DFT results

Calculations on CuAu-ordered GaAlN2 (-2% uniaxial strain along [001]) with PBEsol yield a total (electronic + ionic) dielectric constant of 9.3.

With PBE, we obtain for triclinic CaGe2O5 (+3% uniaxial strain along [010]) a maximum first-shell O–neighbour separation r_max of 2.007 angstrom and a ⟨ε_⊥⟩ of -1.154 %.

Calculations on cubic Ge5As3 [Pm-3m, #221] with PET-OMAD-S (machine-learned potential) yield a mean atomic volume of 19.1 A^3/atom.

With PBE, we obtain for rhombohedral TiVCN [R3m, #160] a D(E) averaged from about 0.2 eV below to about 0.2 eV above E_F of 0.412 states/eV per atom and a Fermi-surface average of v_F of 4.379 10⁵ m/s.